Simulation summary

Compound  System  Method  Remark  Result
free-standing (111) slab of monoclinic (P21/c) HfO₂ with 5 cation layers  with 4 × (O replaced by NH) on each face per 49 Å² cell  r²SCAN+rVV10  not checked against measurements; sensitive to the arrangement of H; the k-mesh can miss a band edge  ionisation energy (mean of both faces) 5.12 eV; electron affinity (mean of both faces) 1.13 eV; calculated band gap (counting any surface states) 3.99 eV
a free-standing (010) film of 6 cation layers cut from polar orthorhombic (Pca21) ZrO2  polar axis c, with 2 H2O taken up on each face per 27 Å² cell  one-shot HSE06 on r²SCAN+rVV10 orbitals and geometries  this method missed its lab check; sensitive to the arrangement of H; the k-mesh can miss a band edge  ionisation energy (from the bulk band edge, mean of both faces) 7.95 eV
a free-standing (110) film of 6 cation layers cut from tetragonal (P42/nmc) Hf0.5Zr0.5O2  indexed on a 3.6 × 3.6 × 5.2 Å cell, Hf and Zr in alternate planes, 1×2 cell, bare, held to its symmetry  r²SCAN+rVV10  the same calculation in HSE06 missed its lab check; keeps its phase only while its symmetry is held; the k-mesh can miss a band edge  ionisation energy (from the bulk band edge, mean of both faces) 8.50 eV